DFT results

wurtzite GaN [P63mc], F on N's site next to Sc on Ga's site, net spin 0 μB at charge +2 and 1 μB at charge +1
functional: DD-r2SCAN
remark: one charge is never the lowest (negative U); such values missed their lab check
optical ionization energy (vertical) for electron detrapping from charge +1: 2.33 eV
classical (Franck-Condon) emission energy for radiative hole capture at charge +1: 1.36 eV

monoclinic HfO2 [P2_1/c], O vacancy neighboring a Si-on-Hf substitution, on the O site with 3 Hf neighbours at a mean 2.08 Å, net spin 1 μB at charge -1 and 0 μB at charge -2
functional: DD-r2SCAN
remark: such values missed their lab check
optical ionization energy (vertical) for electron detrapping from charge -2: 1.60 eV

Cu2O [Pn-3m], Cl on O's site, net spin 0 μB at charge +1 and 1 μB at charge 0
functional: HSE06 hybrid DFT
remark: it has rearranged away from the named sites; one charge is never the lowest (negative U); such energies were too low in their lab check
optical ionization energy (vertical) for electron detrapping from charge 0: 1.62 eV
classical (Franck-Condon) emission energy for radiative hole capture at charge 0: 0.42 eV

quartz (O2Si) [P3_221], interstitial Li neighboring a Zr-on-Si substitution, net spin 1 μB at charge 0 and 0 μB at charge -1
functional: DD-r2SCAN
remark: a lower electronic state was found; such values missed their lab check
optical ionization energy (vertical) for electron detrapping from charge -1: 6.21 eV
classical (Franck-Condon) emission energy for radiative hole capture at charge -1: 4.37 eV

bixbyite In2O3 [Ia-3], Br-on-O substitution, net spin 0 μB at charge +3 and 1 μB at charge +2
functional: HISS
remark: a lower electronic state was found; the host also self-traps holes; such values missed their lab check
E_abs for hole photoemission to the valence band from q = +3 (vertical): 3.11 eV

beta-Ga2O3 [C2/m], interstitial H neighboring a Li-on-Ga substitution, on the Ga site with 4 O neighbours at a mean 1.84 Å, net spin 2 μB at charge +1 and 1 μB at charge 0
functional: r2SCAN meta-GGA
remark: the host also self-traps holes; such energies were too low in their lab check
E_abs for hole photoemission to the valence band from q = +1 (vertical): 1.16 eV

α-Al2O3 [R-3c], Si on Al's site, net spin 0 μB at charge +1 and 1 μB at charge 0
functional: HSE06 hybrid DFT
remark: one charge is never the lowest (negative U); such energies were too low in their lab check
optical ionization energy (vertical) for electron detrapping from charge 0: 3.35 eV
classical (Franck-Condon) emission energy for radiative hole capture at charge 0: 4.76 eV

anatase (O2Ti), Ni-on-Ti substitution, net spin 1 μB at charge +1 and 0 μB at charge 0
functional: DD-r2SCAN
remark: the same atoms are lower as another defect; a lower electronic state was found; the host also self-traps holes; such values missed their lab check
E_abs for hole photoemission to the valence band from q = +1 (vertical): 2.41 eV

HfO4Si [I4_1/amd], Sb-on-Hf substitution, net spin 1 μB at charge -2 and 0 μB at charge -3
functional: r2SCAN meta-GGA
remark: one charge is never the lowest (negative U); a lower electronic state was found; such energies were too low in their lab check
optical ionization energy (vertical) for electron detrapping from charge -3: 2.86 eV
classical (Franck-Condon) emission energy for radiative hole capture at charge -3: 3.13 eV

HfO4Zr [Pc], O vacancy neighboring a La-on-Zr substitution, on the O site with 1 Hf + 2 Zr neighbours at a mean 2.11 Å, net spin 1 μB at charge -2 and 0 μB at charge -3
functional: HISS
remark: one charge is never the lowest (negative U); such values missed their lab check
optical ionization energy (vertical) for electron detrapping from charge -3: 1.40 eV

diamond cubic Si [Fd-3m], substitutional Ga neighboring substitutional Au, net spin 1 μB at charge -1 and 0 μB at charge -2
functional: HSE06 hybrid DFT
remark: such energies were too low in their lab check
optical ionization energy (vertical) for electron detrapping from charge -2: 0.18 eV
classical (Franck-Condon) emission energy for radiative hole capture at charge -2: 0.96 eV

monoclinic O2Zr, Ni-on-Zr substitution, net spin 2 μB at charge +2 and 1 μB at charge +1, in a metastable form at charge +1
functional: r2SCAN meta-GGA
remark: the same atoms are lower as another defect; one charge would lose its carrier to a band; the host also self-traps holes; such energies were too low in their lab check
E_abs for hole photoemission to the valence band from q = +2 (vertical): 0.55 eV

wurtzite AlN, Cr-on-Al substitution, net spin 4 μB at charge -1 and 5 μB at charge -2
functional: r2SCAN meta-GGA
remark: such energies were too low in their lab check
optical ionization energy (vertical) for electron detrapping from charge -2: 1.18 eV
classical (Franck-Condon) emission energy for radiative hole capture at charge -2: 3.72 eV

hexagonal La2O3 [P-3m1], Bi on La's site, net spin 0 μB at charge 0 and 1 μB at charge -1, in a metastable form at charge 0
functional: HISS
remark: one charge is never the lowest (negative U); such values missed their lab check
optical ionization energy (vertical) for electron detrapping from charge -1: 2.85 eV

cubic O3Y2 [Ia-3], Ge-on-Y substitution, on the Y site with 6 O neighbours at a mean 2.28 Å, net spin 0 μB at charge -1 and 1 μB at charge -2, in a metastable form at charge -1
functional: r2SCAN meta-GGA
remark: such energies were too low in their lab check
optical ionization energy (vertical) for electron detrapping from charge -2: 1.97 eV

4H-CSi [P6_3mc], interstitial H neighboring the C vacancy, on the quasi-cubic site of C, net spin 1 μB at charge 0 and 0 μB at charge -1
functional: r2SCAN meta-GGA
remark: such energies were too low in their lab check
optical ionization energy (vertical) for electron detrapping from charge -1: 0.86 eV
classical (Franck-Condon) emission energy for radiative hole capture at charge -1: 1.75 eV